Computed values

- a free-standing (011) film of 8 cation layers cut from polar orthorhombic (Pca21) Hf0.5Zr0.5O2, polar axis c, Hf and Zr in alternate planes, in-plane lattice relaxed, with areas as cut, with 1 × (OH⁻ added on the positive face and H⁺ added on the negative face) per 37 Å² cell: r²SCAN+rVV10 (remark: not checked against measurements; sensitive to the arrangement of H) difference in vacuum energy level, positively poled face minus negatively poled face 1.00 eV
- isolated slab with 8 metal-atom layers built from bulk ferroelectric Pca21 HfO2 in the (011) orientation, polar axis [001], NH3-covered surfaces (3 NH3/37 Å² each): r²SCAN on r²SCAN+rVV10 geometries (remark: not checked against measurements; some molecules are loosely bound and turn easily; sensitive to the arrangement of H) difference in vacuum energy level, positively poled face minus negatively poled face -1.17 eV
- isolated slab with 6 metal-atom layers built from bulk ferroelectric Pca21 ZrO2 in the (001) orientation, bulk P ∥ c, 1 NH3/face taken up in a 27 Å² cell, P+ and P− faces as cut: LDA on r²SCAN+rVV10 geometries (remark: not checked against measurements; the film left that phase as it relaxed, and what it became depends on the search; sensitive to the arrangement of H) difference in vacuum energy level, positively poled face minus negatively poled face 0.00 eV